β-As2Te3 (R-3m), substitutional Cr on the Te site (Cr_Te) (3-fold site), 1 out of 21; r2SCAN meta-GGA (remark: doubtful: it includes the strain energy of another functional's geometry); substitution energy E_sub: 0.56 eV
SnNbS3Se (P3m1), substitutional Pb on the Sn site (Pb_Sn) (next to 6 S), 1 out of 6; BEEF-vdW (remark: doubtful: it includes the strain energy of another functional's geometry); substitution energy E_sub: 1.48 eV
YMg3Ca2 (P4/mmm), substitutional In on the Mg site (In_Mg) (14-fold site), 1 out of 12; HSE06 hybrid DFT; substitution energy E_sub: -1.14 eV
RhYH6 (R-3m), substitutional Hf on the Y site (Hf_Y), 1 out of 8; r2SCAN meta-GGA; substitution energy E_sub: 3.14 eV
D022 Al3Ta (I4/mmm), substitutional Re on the Ta site (Re_Ta), 1 out of 9; DFT-LDA (remark: doubtful: it includes the strain energy of another functional's geometry); substitution energy E_sub: 0.88 eV
chalcopyrite ZnGeP2 (I-42d), substitutional Cu on the Zn site (Cu_Zn), 1 out of 10; optB88-vdW (remark: doubtful: it includes the strain energy of another functional's geometry); substitution energy E_sub: 0.83 eV
AlBa3O5 (I4/mcm), substitutional Rb on the Ba site (Rb_Ba) (10-fold site), 1 out of 24; DFT (PBEsol); substitution energy E_sub: 4.40 eV
TiMg6O8 (Fm-3m), substitutional Ga on the Mg site (Ga_Mg), 1 out of 24; r2SCAN+rVV10; substitution energy E_sub: 3.97 eV
BiInMg2 (P4/mmm), substitutional Sn on the Bi site (Sn_Bi), 1 out of 8; WC (remark: doubtful: it includes the strain energy of another functional's geometry); substitution energy E_sub: -0.01 eV
V2InYO8 (I-4m2), substitutional Mo on the vanadium site (Mo_V) (site 2 of 2), 1 out of 8; HSE06 hybrid DFT (remark: doubtful: it includes the strain energy of another functional's geometry); substitution energy E_sub: 3.19 eV
Hg2CdS3 (Cc), substitutional P on the S site (P_S) (site 3 of 3), 1 out of 18; SCAN+rVV10 (remark: doubtful: it includes the strain energy of another functional's geometry); substitution energy E_sub: 1.59 eV
Mg9Si5 (P63/m), Mn substituting for Mg (4-fold site), 1 in 18; DFT (PBEsol); substitution energy E_sub: 0.75 eV
NbInO4 (P2/c), substitutional Fe on the In site (Fe_In), 1 out of 4; DFT (PBEsol); substitution energy E_sub: 1.53 eV
Zn2NbHf (P4/mmm), substitutional Ta on the Hf site (Ta_Hf), 1 out of 8; r2SCAN meta-GGA; substitution energy E_sub: 0.36 eV
NbCu2KSe4 (Pm), substitutional Ni on the Cu site (Ni_Cu) (site 2 of 2), 1 out of 8; r2SCAN meta-GGA; substitution energy E_sub: 0.31 eV
Cu3NiO6 (Cmmm), substitutional N on the O site (N_O) (4-fold site), 1 out of 18; DFT (PBEsol) (remark: doubtful); substitution energy E_sub: 2.63 eV
PtZr6Sb2 (P31m), substitutional Pb on the Sb site (Pb_Sb), 1 out of 12; HSE06 hybrid DFT; substitution energy E_sub: 1.45 eV
Sn3GeSi6 (Cm), Pb substituting for Sn (site 1 of 3), 1 in 9; r2SCAN+rVV10 (remark: doubtful: it includes the strain energy of another functional's geometry); substitution energy E_sub: 0.59 eV
Co3V (Pm-3m), substitutional Zn on the vanadium site (Zn_V), 1 out of 8; PET-OMat-S (machine-learned potential); substitution energy E_sub: 1.07 eV
AlCu2Ta (P4mm), substitutional Ga on the Al site (Ga_Al), 1 out of 8; r2SCAN meta-GGA; substitution energy E_sub: 0.31 eV
InAu3Y3Mg2 (Cm), substitutional Ga on the Au site (Ga_Au) (next to 2 In, 4 Mg and 3 Y), 1 out of 9; DFT (PBEsol); substitution energy E_sub: 0.68 eV
Mg2SrH6 (P4/mmm), substitutional Sb on the Mg site (Sb_Mg), 1 out of 8; SCAN (remark: doubtful: it includes the strain energy of another functional's geometry); substitution energy E_sub: 3.93 eV
Ga3ZnRh4La2 (P-4m2), substitutional Li on the Zn site (Li_Zn), 1 out of 4; HSE06 hybrid DFT (remark: doubtful: it includes the strain energy of another functional's geometry); substitution energy E_sub: 0.38 eV
Co3RuSc4 (P4/mmm), substitutional Lu on the Sc site (Lu_Sc) (next to 8 Co), 1 out of 16; DFT (PBEsol); substitution energy E_sub: 0.33 eV